{"formula": "Sr2Pd2Sn3", "sg": "C2/m", "xc": "r²SCAN", "closest Pd–Sn contact distance [Å]": 2.74, "closest Sr–Pd contact distance [Å]": 3.15}